Simulation summary

Task: estimate the r2SCAN+rVV10//rev-vdW-DF2 result for the reaction Cu(CH3)* + H* → Cu* + CH4* on Al/Cu-terminated η2-CuAl(001) (axes b < c < a) (remark: this method puts whole depositions too far uphill).
Answer: reaction energy (each species adsorbed separately) 0.34 eV

Q: What does TASK give for an As dangling bond (backed by three Ga) with added OH near the interface of HfO2 on GaAs(110) (1.1 Å into the GaAs from interface 2, the lower (110) face of GaAs against HfO2) (remark: one site in one model; one charge is only metastable; a lower structure may be missing; the passivant also bonds to other atoms; the passivant doesn't stay bonded at the defect; the defect moves or rebonds away from this site; its depth differs with its charge; the same calculation in HSE06 missed its lab check)?
A: The transition level above valence band of GaAs (0/-1) is -0.70 eV.